Simulation summary

According to HSE06, RbLiGeF6 (space group No. 149) (biaxial ε_∥ = +2%, (11-20) plane) has a strain normal to the (11-20) plane of -1.462 %.